First-principles data

| Compound | Space group | Method | Remark | Net moment [μB/atom] |
|---|---|---|---|---|
| Cu₂S₄TiTl₂ | P4₂/mcm | DFT-r2SCAN | - | 0.00 |
| MnMo | Pm-3m | DFT-r2SCAN | - | 0.71 |
| 2Ha-Se₂Ta | - | optB86b-vdW | - | 0.00 |
| NaPZn | P2₁3 | r2SCAN+rVV10 | - | 0.00 |
| Bi₂LiPt | P-3m1 | DFT-r2SCAN | - | 0.00 |
| O₄PTb | P2₁/c | DFT-r2SCAN | 4f moments left out | 0.00 |
| AlInMg₂Te₄ | I-42m | r2SCAN+rVV10 | - | 0.00 |
| Cl₆TaTl | P-1 | r2SCAN+rVV10 | - | 0.00 |
| F₆LiTl₂Y | Fm-3m | r2SCAN+rVV10 | - | 0.00 |
| Hg₂InTe₄Tl | I-42m | r2SCAN+rVV10 | - | 0.00 |
| CuSi₃Y₂ | Imm2 | DFT-PBEsol | - | 0.00 |
| infinite-layer FeO₂Sr | - | r2SCAN+rVV10 | - | 0.00 |
| LuY2C6 | I4/mmm | DFT-r2SCAN | - | 0.00 |
| In₆Sr | R-3m | DFT-r2SCAN | - | 0.00 |
| CdLi₂Rb₄Te₄ | Amm2 | r2SCAN+rVV10 | - | 0.00 |
| Bi₄Lu₃Sc | Pm-3m | DFT-r2SCAN | - | 0.00 |